First-principles data

Q: What does GGA-PBE give for Cs3NbO8 in I-42m (on the lattice of Rb3NbO8)?
A: The mean distance to the closest neighbouring atom is 1.885 Å and the average Cs-site bond length (first coordination sphere) is 3.122 Å.

Q: What does GGA-PBE give for Cd7S3Se2Te2 in Imm2 (+1% biaxial strain in the (010) plane, other dimensions held)?
A: The hole effective mass (harmonic mean over directions) is 0.149 m₀, the ΔE vs. the undeformed cell is 1.357 meV atom⁻¹ and the avg. in-plane stress (+ = tension) is 0.965 GPa.

Task: estimate the SevenNet-0 (machine-learned potential) result for HfWTi2O8 in Pm (-0.5% biaxial strain in the (001) plane).
Answer: V/N 11.6 Å³/atom

Task: estimate the PBE0@PBE result for AlB3N4 in C2/m (-1% biaxial strain in the (001) plane) (remark: doubtful: the cell may not be fully relaxed).
Answer: computed min. direct gap 4.690 eV

Task: estimate the GGA-PBE result for ordered W0.6Mo0.4 in Fmmm.
Answer: V/N 16.0 Å³/atom

Task: estimate the GGA-PBE result for NbMn10Bi5 in I422.
Answer: total magnetic moment per atom 2.08 μB/atom

Q: What does PET-OMAD-S+D3(BJ) (machine-learned potential) give for Al5P3As2 in I-4m2 (remark: without LO-TO splitting)?
A: The highest-frequency Γ mode without LO–TO splitting is 470 1/cm.

Task: estimate the GGA-PBEsol result for ordered In0.75Ga0.25N in Pm (+1.6% uniaxial strain along [010]) (remark: doubtful: the gap is so narrow that the bands may be crossed or inverted).
Answer: computed min. direct gap 0.064 eV